Simulation summary

Calculations on TlSbF6 in R-3 with PET-MAD-S 1.6 (machine-learned potential) yield a volume per atom of 16.2 A^3/atom.
Calculations on ScAuZnIn in F-43m, cubic with SCAN+rVV10 yield a volume per atom of 18.0 A^3/atom.
With DFT-HSE06, we obtain for La2InGa in P4/mmm, tetragonal a volume per atom of 28.9 A^3/atom.
Calculations on TiAgZnGa in Pmmm with r2SCAN+rVV10 yield a volume per atom of 15.6 A^3/atom.
With CAM-B3LYP, we obtain for Ba2LiAuO4 in P4/mmm, tetragonal a volume per atom of 16.1 A^3/atom.
Calculations on Mg3VO4 in P2/c, monoclinic with DFT-r2SCAN yield a volume per atom of 9.4 A^3/atom.
With DFT-PBEsol, we obtain for Ag7TaO6 in R3, rhombohedral a volume per atom of 15.4 A^3/atom.
With DFT (LDA), we obtain for In3Al3P5Bi in P3m1, trigonal a volume per atom of 23.8 A^3/atom.